DFT results

* surface reaction NH3_ads → NH2_ads + H_ads on Mo(110) with 12.5 × 10¹⁴ cm⁻² of preadsorbed CO, slab cell with a surface area of 1.12 nm²: harmonic transition-state theory on r2SCAN+rVV10//rev-vdW-DF2 (remark: the same calculation in rev-vdW-DF2 missed its lab check on clean surfaces' barriers; the products may have a lower form, or attract) log10 of the reverse reaction rate per site in s⁻¹ at unit coverages and 300 °C 5.4
* the reaction (CH3)3CN* → CH3C(CH2)(CH3)N* + H* on Si-terminated tetragonal MoSi2(112) precovered with 7.3 N per nm², 1.24 nm² cell: harmonic transition-state theory on r2SCAN+rVV10//rev-vdW-DF2 (remark: the same calculation in rev-vdW-DF2 missed its lab check on clean surfaces' barriers; the surface itself rearranges; the layer rearranges into a higher form than its reference, and a lower one may exist; the layer has a lower arrangement that the search missed; may include a further rebuilding of the surface; may be too fast, as any rise to the separated fragments isn't counted) log10 of the reverse reaction rate per site in s⁻¹ at unit coverages and 300 °C -7.7
* the reaction WHCl5* + H* → WCl5* + H2* on W(110): harmonic transition-state theory on r2SCAN+rVV10//rev-vdW-DF2 (remark: the same calculation in rev-vdW-DF2 missed its lab check on barriers; only an estimate, as no saddle converged) log10 of the reverse reaction rate per site in s⁻¹ at unit coverages and 300 °C -5.3
* reaction Br2* → 2 Br* on Si-terminated TaSi2(10-12): harmonic transition-state theory on r2SCAN+rVV10//rev-vdW-DF2 (remark: the same calculation in rev-vdW-DF2 missed its lab check on barriers; the saddle is mainly another motion than the bond's breaking; a reactant or product has no intact minimum) log10 of the reverse reaction rate per site in s⁻¹ at unit coverages and 300 °C -17.1
* Ru–ring bond cleavage in Ru(cyclo[CH2CHCHCHCHCH])(CO)3* on Ru(10-11) to give adsorbed Ru(CO)3 and adsorbed cyclo[CH2CHCHCHCHCH]: harmonic transition-state theory on rev-vdW-DF2 (remark: this method missed its lab check on barriers; a ligand is bound by another atom than usual; the barrier may be too low, as DFT didn't follow the whole path) log10 of the reverse reaction rate per site in s⁻¹ at unit coverages and 300 °C 6.4
* the reaction H2O2* → OOH* + H* on Rh(111): harmonic transition-state theory on rev-vdW-DF2 (remark: this method missed its lab check on barriers; a bond is so stretched that an adsorbate may be little more than its pieces; only an estimate, as no saddle converged; further bonds break past the saddle) log10 of the reverse reaction rate per site in s⁻¹ at unit coverages and 300 °C 5.6
* reaction HI* → H* + I* on Al-terminated θ-CuAl2(001) precovered with 10.9 F per nm², slab cell with a surface area of 1.46 nm²: harmonic transition-state theory on optB88-vdW//rev-vdW-DF2 (remark: the same calculation in rev-vdW-DF2 missed its lab check on clean surfaces' barriers; the surface itself rearranges; the layer has a lower arrangement that the search missed; counts from the reactant's rearranged layer; the top may be too high, as its layer is in a higher form than the reactant's; the search may have missed a lower arrangement of the layer; may include a further rebuilding of the surface; only an estimate, as no saddle converged) log10 of the reverse reaction rate per site in s⁻¹ at unit coverages and 300 °C -5.0
* reaction Ti(N(CH3)2)2Cl* + AlH(CH3)2Cl* → TiH(N(CH3)2)2Cl* + Al(CH3)2Cl* on Al-terminated γ-TiAl(110): harmonic transition-state theory on rev-vdW-DF2 (remark: this method missed its lab check on barriers; the barrier may be far too high, as the path may not begin at the reactant's lowest pose) log10 of the reverse reaction rate per site in s⁻¹ at unit coverages and 300 °C 1.3